{"formula": "HfO2 with the monoclinic P21/c structure, Ca acceptors on 3.12% of the cation sublattice, O-site vacancies (1.56%) providing charge compensation", "case": "clamped to the polar phase's (001) plane at 0% biaxial strain, in its own lowest orientation, one quasi-random Hf31CaO63 cell", "xc": "HSE06 on r2SCAN+rVV10 geometries", "remark": "not checked against measurements", "computed band gap (counting any defect levels) [eV]": 5.45}
{"formula": "polar orthorhombic (Pca21) ZrO2 with Gd on 6.25% of the cation sites and compensating vacancies on 1.56% of the O sites", "case": "(111) film at +2% biaxial strain, one quasi-random Zr30Gd2O63 cell, uniform polarization reversal with oxygen crossing the cation planes, through Pbcm", "xc": "HSE06 on r2SCAN+rVV10 geometries", "remark": "4f levels left out", "computed band gap (at the transition state) [eV]": 4.77}
{"formula": "polar orthorhombic (Pca21) ZrO2 with La on 6.25% of the cation sites and compensating vacancies on 1.56% of the O sites", "case": "(001) film at +3% biaxial strain, one quasi-random Zr30La2O63 cell", "xc": "DFT (LDA)", "remark": "not checked against measurements", "computed band gap (counting any defect levels) [eV]": 3.31}
{"formula": "tetragonal (P42/nmc) HfO2 with Gd on 6.25% of the cation sites and compensating vacancies on 1.56% of the O sites", "case": "clamped to the polar phase's (111) plane at -1% biaxial strain, in its own lowest orientation, one quasi-random Hf30Gd2O63 cell", "xc": "HSE06 on r2SCAN+rVV10 geometries", "remark": "not checked against measurements; the tetragonal cell is distorted, and is tetragonal only on average; 4f levels left out", "computed band gap (counting any defect levels) [eV]": 5.97}
{"formula": "Si-doped, O-deficient polar orthorhombic Pca2_1 HfO2 with Si on 3.12% of cation sites and uncompensated vacancies on 1.56% of O sites", "case": "stress-free, one quasi-random Hf31SiO63 cell, uniform polarization reversal with oxygen crossing the cation planes, through Pbcm", "xc": "HSE06 on r2SCAN+rVV10 geometries", "computed band gap (at the transition state) [eV]": 2.32}
{"formula": "monoclinic ZrO2, space group P21/c, with Y on 12.5% and Nb on 12.5% of cation sites", "case": "stress-free, one quasi-random Zr24Y4Nb4O64 cell", "xc": "HSE06 on r2SCAN+rVV10 geometries", "remark": "not checked against measurements", "computed band gap (counting any defect levels) [eV]": 4.39}
{"formula": "polar orthorhombic (Pca21) HfO2 with Al on 6.25% of the cation sites and compensating vacancies on 1.56% of the O sites", "case": "(001) film at +2% biaxial strain, one quasi-random Hf30Al2O63 cell", "xc": "HSE06 on r2SCAN+rVV10 geometries", "remark": "not checked against measurements", "computed band gap (counting any defect levels) [eV]": 5.29}
{"formula": "antiparallel bilayer ZrSe2 with AbC AcB stacking", "case": "under a vertical pressure of 8 GPa, sites lettered from the bottom, anions in capitals", "xc": "rev-vdW-DF2", "remark": "not checked against measurements", "computed band gap [eV]": 0.40}
{"formula": "perovskite SrTiO3 with 3 Ba for Sr in 8 formula units", "case": "one quasi-random cell, stress-free, space group Cm", "xc": "HSE06 on r2SCAN+rVV10 geometries", "remark": "not checked against measurements", "computed band gap [eV]": 3.57}
{"formula": "Ga-substituted wurtzite Al0.75Sc0.25N (8.33% cation-site substitution)", "case": "stress-free, one quasi-random Al32Sc12Ga4N48 cell", "xc": "DFT (r2SCAN)", "remark": "the same calculation in HSE06 missed its lab check", "computed band gap (counting any defect levels) [eV]": 3.98}
{"formula": "La-substituted wurtzite GaN (8.33% cation-site substitution)", "case": "stress-free, one quasi-random Ga44La4N48 cell", "xc": "DFT (LDA)", "remark": "the same calculation in HSE06 missed its lab check", "computed band gap (counting any defect levels) [eV]": 1.61}
{"formula": "(010)-oriented 180° domain boundary in polar orthorhombic HfO2, space group Pca2_1", "case": "with the tetragonal pattern reversed and the polar layers in register, which is locally Pbca", "xc": "HSE06 on r2SCAN+rVV10 geometries", "remark": "not checked against measurements", "computed band gap (of a single domain, on the supercell's k-mesh) [eV]": 6.12, "computed band gap (with the walls, on the supercell's k-mesh) [eV]": 6.02, "VBM shift relative to a single domain [eV]": -0.01, "CBM shift with respect to the single domain [eV]": -0.10}
{"formula": "Sr-Sn co-doped wurtzite GaN with 25% Sr and 25% Sn on the cation sites", "case": "stress-free, one quasi-random Ga24Sr12Sn12N48 cell", "xc": "DFT (r2SCAN)", "remark": "the same calculation in HSE06 missed its lab check", "computed band gap (counting any defect levels) [eV]": 0.06}
{"formula": "Ba/Nb co-doped tetragonal HfO2 (P42/nmc) with 3.12% Ba and 6.25% Nb on the cation sites", "case": "stress-free, one quasi-random Hf29Nb2BaO64 cell", "xc": "hybrid DFT (HSE06)", "remark": "not checked against measurements; the tetragonal cell is distorted, and is tetragonal only on average", "computed band gap (counting any defect levels) [eV]": 4.93}
{"formula": "Te-substituted Pca2₁ HfO2, 6.25% of cation sites", "case": "stress-free, one quasi-random Hf30Te2O64 cell", "xc": "DFT (PBEsol)", "remark": "not checked against measurements", "computed band gap (counting any defect levels) [eV]": 3.51}
{"formula": "ZrO2 with the monoclinic P21/c structure, Ca acceptors on 9.38% of the cation sublattice, O-site vacancies (4.69%) providing charge compensation", "case": "stress-free, one quasi-random Zr29Ca3O61 cell", "xc": "DFT (r2SCAN)", "remark": "not checked against measurements", "computed band gap (counting any defect levels) [eV]": 4.10}
{"formula": "single-layer WS2 stacked on polar single-layer CuGaP2Se6", "case": "2×2 on 1×1 cells, the polar layer strained to fit, the polar layer's dipole away from WS2, which lies on its side without the Cu", "xc": "rev-vdW-DF2", "remark": "not checked against measurements", "computed band gap [eV]": 0.88}
{"formula": "wurtzite AlN with Lu on 8.33% of the cation sites", "case": "(0001) film at -2% biaxial strain, one quasi-random Al44Lu4N48 cell", "xc": "r2SCAN+rVV10", "remark": "the same calculation in HSE06 missed its lab check", "computed band gap (counting any defect levels) [eV]": 4.58}
{"formula": "Pca2₁ ZrO2 with 3.12% Sc on cation sites and 1.56% F on anion sites", "case": "stress-free, one quasi-random Zr31ScO63F cell", "xc": "DFT (LDA)", "remark": "not checked against measurements", "computed band gap (counting any defect levels) [eV]": 3.90}
{"formula": "h-BN-like ZnO with 33.3% Mg substitution on the cation sublattice, layers constrained to be planar", "case": "clamped to the wurtzite phase's (0001) plane at 0% biaxial strain, one quasi-random Zn32Mg16O48 cell", "xc": "r2SCAN+rVV10", "remark": "the same calculation in HSE06 missed its lab check", "computed band gap (counting any defect levels) [eV]": 2.37}
{"formula": "Sc-substituted wurtzite AlN (4.17% cation-site substitution)", "case": "stress-free, one quasi-random Al46Sc2N48 cell, uniform polarization reversal through the layered hexagonal structure", "xc": "HSE06 on r2SCAN+rVV10 geometries", "computed band gap (at the transition state) [eV]": 4.55}
{"formula": "ZrO2 with the monoclinic P21/c structure, Cr acceptors on 6.25% of the cation sublattice, O-site vacancies (1.56%) providing charge compensation", "case": "stress-free, one quasi-random Zr30Cr2O63 cell", "xc": "DFT (PBEsol)", "remark": "not checked against measurements", "computed band gap (counting any defect levels) [eV]": 1.16}
{"formula": "perovskite-phase SrZrO3 with Ba occupying 2 of the Sr sites in 8 formula units", "case": "one quasi-random cell, stress-free, space group P21/m", "xc": "DD-PBE0 on r2SCAN+rVV10 geometries", "remark": "not checked against measurements", "computed band gap [eV]": 5.55}
{"formula": "h-BN-like GaN with 16.7% La substitution on the cation sublattice, layers constrained to be planar", "case": "stress-free, one quasi-random Ga40La8N48 cell", "xc": "HSE06 on r2SCAN+rVV10 geometries", "remark": "this method missed its lab check", "computed band gap (counting any defect levels) [eV]": 2.31}
{"formula": "brookite TiO2 with 5 Sn for Ti in 8 formula units", "case": "one quasi-random cell, stress-free, space group P1", "xc": "HSE06 on r2SCAN+rVV10 geometries", "remark": "not checked against measurements; the brookite cell's phonons weren't tested", "computed band gap [eV]": 4.28}
{"formula": "rutile-phase TiO2 with 5 substitutional Ge on the Ti sublattice per 8-formula-unit supercell", "case": "one quasi-random cell, stress-free, space group Immm", "xc": "DFT (LDA)", "remark": "not checked against measurements", "computed band gap [eV]": 1.58}
{"formula": "polar orthorhombic (Pca21) ZrO2 with Sr on 3.12% of the cation sites and compensating vacancies on 1.56% of the O sites", "case": "(111) film at -2% biaxial strain, one quasi-random Zr31SrO63 cell", "xc": "HSE06 on r2SCAN+rVV10 geometries", "remark": "not checked against measurements", "computed band gap (counting any defect levels) [eV]": 5.10}
{"formula": "Pca2₁ Hf0.5Zr0.5O2", "case": "(111) film at +3% biaxial strain, one quasi-random Hf16Zr16O64 cell, uniform polarization reversal with the polar and spacer layers swapping roles", "xc": "HSE06 on r2SCAN+rVV10 geometries", "remark": "another path to the same state is lower", "computed band gap (at the transition state) [eV]": 6.23}
{"formula": "wurtzite GaN with Mg on 8.33% of the cation sites and Zr on 8.33% of the cation sites", "case": "(0001) film at 0% biaxial strain, one quasi-random Ga40Mg4Zr4N48 cell", "xc": "HSE06 on r2SCAN+rVV10 geometries", "remark": "this method missed its lab check", "computed band gap (counting any defect levels) [eV]": 3.13}
{"formula": "(010)-oriented 180° domain boundary in polar orthorhombic ZrO2, space group Pca2_1", "case": "with the tetragonal pattern kept and the polar layers shifted by half a cell, strained across the polar axis by -3% along a and 0% along b", "xc": "HSE06 on r2SCAN+rVV10 geometries", "remark": "not checked against measurements", "computed band gap (of a single domain, on the supercell's k-mesh) [eV]": 5.57, "computed band gap (with the walls, on the supercell's k-mesh) [eV]": 5.47, "VBM shift relative to a single domain [eV]": 0.06, "CBM shift with respect to the single domain [eV]": -0.03}
{"formula": "yttrium-doped AlN, rocksalt phase, doping level 33.3% of cation sites", "case": "stress-free, one quasi-random Al32Y16N48 cell", "xc": "HSE06 on r2SCAN+rVV10 geometries", "remark": "this method missed its lab check", "computed band gap (counting any defect levels) [eV]": 2.90}
{"formula": "ZrO2:La,F (antipolar Pbca, La = 12.5% of cations, F = 6.25% of anions)", "case": "stress-free, one quasi-random Zr28La4O60F4 cell", "xc": "r2SCAN+rVV10", "remark": "not checked against measurements", "computed band gap (counting any defect levels) [eV]": 4.22}